{"compound": "Sc6PtSn2", "space_group": "P31m", "system": "Sb substituting for Sn, 1 in 12", "method": "DFT-r2SCAN", "a-axis lattice constant [angstrom]": 7.982, "c-axis lattice parameter [angstrom]": 3.680, "doped-site bond distance d_avg, averaged over the 9 nearest neighbours [angstrom]": 3.043, "relative change in volume per atom [%]": -0.032}
{"compound": "hexagonal Mn3N", "space_group": "P-6m2", "system": "(11-20) slab, 3.8 Å thick film", "method": "PBEsol+DMFT", "largest screened d-shell local moment in the paramagnetic phase [μB]": 3.828, "largest instantaneous d-electron local moment [μB]": 3.925}
{"compound": "tetragonal V2Ir3Al", "space_group": "P4/mmm", "system": "(110) slab, 3.9 Å thick film", "method": "r2SCAN+SOC", "mean density of states in a window of roughly ±0.2 eV centred on E_F [states/eV per atom]": 1.058}
{"compound": "trigonal Ba3Rh2BiO9", "space_group": "P-3m1", "system": "neutral Rh-site vacancy (VRh), supercell size: 30 atoms", "method": "DFT (LDA)", "remark": "doubtful: the moment doesn't fit the electron count, so bands are partly filled on this k-mesh", "calculated energy gap between occupied and unoccupied states [eV]": 0.000}
{"compound": "tetragonal La2Ir4CuAs3", "space_group": "P-4m2", "system": "neutral La-site vacancy (VLa), 30-atom host supercell, chemical potentials taken from the elemental phases", "method": "MACE-MPA-0 (machine-learned potential)", "defect formation energy [eV]": 4.45}
{"compound": "monoclinic MoAs2", "space_group": "C2/m", "method": "DFT-PBEsol", "mean density of states in a window of roughly ±0.4 eV centred on E_F [states/eV per atom]": 0.389}
{"compound": "triclinic In2AlBSb4", "space_group": "P1", "system": "neutral antisite In on the Al sublattice (InAl), supercell size: 32 atoms", "method": "DFT-HSE06", "mean density of states in a window of roughly ±0.4 eV centred on E_F [states/eV per atom]": 0.038}
{"compound": "tetragonal LiGaO2", "space_group": "I-42d", "system": "(110) slab, 7.9 Å thick film", "method": "HISS", "ionization potential [eV]": 7.99}
{"compound": "monoclinic Zn2ZrF8", "space_group": "C2/m", "system": "(001) slab, 4.3 Å thick film", "method": "WC", "E_vac − E_CBM [eV]": 3.10}
{"compound": "tetragonal ordered MgSe0.8Te0.2", "space_group": "I-4m2", "system": "(100) slab, 8.6 Å thick film", "method": "r2SCAN+D3(BJ)", "remark": "doubtful: it includes the strain energy of another functional's geometry", "surface energy γ [J/m^2]": 0.59}
{"compound": "monoclinic Ga2AlN2As", "space_group": "Pm", "system": "neutral As interstitial (As_i), supercell size: 24 atoms", "method": "r2SCAN+D4", "mean density of states in a window of roughly ±0.4 eV centred on E_F [states/eV per atom]": 0.112}
{"compound": "Zn3Se2Te", "space_group": "Cc", "method": "Stillinger-Weber (force field)", "remark": "without LO-TO splitting", "highest optical phonon frequency at Γ [cm^-1]": 324}
{"compound": "hexagonal Mg2Rh", "space_group": "P-62m", "method": "OFR2", "mean density of states in a window of roughly ±0.2 eV centred on E_F [states/eV per atom]": 0.352}
{"compound": "rhombohedral InAl3As2Sb2", "space_group": "R3m", "method": "MACE-MPA-0+D3(BJ) (machine-learned potential)", "ΔH_f [eV per atom]": -0.16}
{"compound": "enargite-type Cu3PS4", "system": "Sb-on-S substitution (SbS) (site 1 of 3), 1 out of 16", "method": "DFT-PBEsol", "remark": "doubtful: the moment doesn't fit the electron count, so bands are partly filled on this k-mesh", "M_tot per cell [μB]": 0.778, "maximum local spin moment [μB]": 0.125}
{"compound": "tetragonal La3Ni2N3P2", "space_group": "I4/mmm", "system": "(100) slab, 5.7 Å thick film", "method": "DFT-HSE06", "work function φ [eV]": 2.44}
{"compound": "rhombohedral TaW2Mo2", "space_group": "R-3m", "method": "DFT-r2SCAN", "ΔH_f [eV per atom]": -0.07}
{"compound": "rhombohedral Sc2Pd3Sn2", "space_group": "R3m", "system": "(11-20) slab, 9.1 Å thick film", "method": "DFT-r2SCAN", "mean density of states in a window of roughly ±0.2 eV centred on E_F [states/eV per atom]": 0.713}
{"compound": "Cd2HgZn3Se6", "space_group": "Cm", "system": "neutral Se vacancy (next to 2 Cd and 2 Zn), 36-atom cell, from the pure elements", "method": "rMS-RPBEl", "remark": "doubtful: it includes the strain energy of another functional's geometry", "defect formation energy [eV]": 2.29}
{"compound": "cubic Cu6InO8Cl", "space_group": "Fm-3m", "system": "neutral O-site vacancy (VO), 32-atom host supercell, chemical potentials taken from the elemental phases", "method": "MACE-MPA-0 (machine-learned potential)", "defect formation energy [eV]": 2.18}
{"compound": "monoclinic ScTi5Co6", "space_group": "C2/m", "system": "Zr-on-Ti substitution (ZrTi) (site 2 of 3), 1 out of 10", "method": "DFT-PBEsol", "remark": "doubtful: two programs disagree under PBEsol", "M_tot per cell [μB]": 6.871}
{"compound": "U2Ni3Al", "space_group": "P63/mmc", "method": "DFT-r2SCAN", "magnetic moment [Bohr magnetons per atom]": 0.55}
{"compound": "monoclinic Pb3Hg3SeTe4S", "space_group": "Cm", "method": "DFT-PBEsol", "calculated energy gap [eV]": 0.38}
{"compound": "hexagonal KInO2", "space_group": "P63/mmc", "system": "(11-20) slab, 5.0 Å thick film", "method": "DFT-PBEsol", "E_vac − E_CBM [eV]": 2.57}